{"compound": "livingstonite HgS₈Sb₄", "system": "based on the r²SCAN-rVV10 crystal structure", "measured": "band gap 1.68 eV", "method": "LAK", "calculated bandgap [eV]": 1.58}